DFT results

Calculations on Ba₄IrS₆ [R-3c] with MACE-MPA-0 (machine-learned potential) yield a formation energy of -1.55 eV/atom.
Calculations on a (11-20) slab of ordered In₀.₂Ga₀.₈As₀.₄Sb₀.₆ [R3m] (6.4 Å film) with r2SCAN yield a γ_surf of 0.59 J m-2.
Calculations on a neutral missing Sn atom (site 1 of 3) in Sr₂Pd₃InSn₄ [P-4m2] (30-atom cell, from the pure elements) with HSE06 (remark: doubtful: it includes the strain energy of another functional's geometry) yield a formation energy of 1.75 eV.
With rVV10, we obtain for a sheet of PtSSe [Cm] (2 layers) (remark: doubtful) an electron affinity (EA) of 5.02 eV.
Calculations on the (111) surface of vacancy-ordered double perovskite Cs2SnBr6 [Fm-3m] (12.5 Å film) with LDA yield an electron affinity (EA) of 5.04 eV.
With rMS-RPBEl, we obtain for AlInGa₄SeS₅ [Cm] (remark: doubtful: it includes the strain energy of another functional's geometry) a ΔH_mix relative to In₂Ga₄SeS₅ (Cm) and Al₂Ga₄SeS₅ (Cm) of -1.256 meV per atom.
With PBEsol, we obtain for Ti-site Al in delta′-dititanium nitride (5% Al) a DOS near E_F (about ±0.4 eV) of 0.482 states/eV per atom.
Calculations on the (110) surface of Zn2SeTe [I-42d] (14.5 Å film) with WC yield an E_vac − E_VBM of 5.41 eV.
Calculations on Cu-site Mn in SrCu₄Sn [F-43m] (1 in 16) with PBEsol yield a ΔE_sub of 0.99 eV.
Calculations on monoclinic disilver carbonate with rev-vdW-DF2 yield a theoretical widest band gap in the vicinity of the Fermi level of 0.489 eV and a theoretical HOMO-LUMO gap of 0.489 eV. Measurements on it find a band gap of 2.5 eV (monoclinic).
Calculations on Ir substituting for Rh in HfRhNi4 [F-43m] (1 in 4) with r2SCAN+SOC yield a DOS near E_F (about ±0.4 eV) of 1.216 states/eV per atom.
Calculations on VWGe₄ [P4/mmm] with r2SCAN yield a DOS near E_F (about ±0.2 eV) of 0.355 states/eV per atom.
Calculations on Se-site P (site 2 of 5) in ordered Ga₀.₅Al₀.₅Te₀.₃₇₅Se₀.₆₂₅ [P3m1] (1 in 20) with r2SCAN+D3(BJ) yield a unit-cell parameter a of 3.882 Å, a c-axis length of 32.77 Å, an average distance from the dopant site to its 3 nearest neighbors of 2.348 Å and a volume change per atom of -0.860 %.
With r2SCAN, we obtain for the (11-20) surface of CrTiHfN3 [P3m1] (9.2 Å film) (remark: not the ground state) a WF of 3.48 eV.
With r2SCAN+D3(BJ), we obtain for P-site Sn in PH₄I [P4/nmm] (1 in 8) a ΔE_sub of 3.30 eV.
Calculations on CsRbAgP [Ama2] with WC+SOC yield a CBM effective mass of 0.42 mₑ.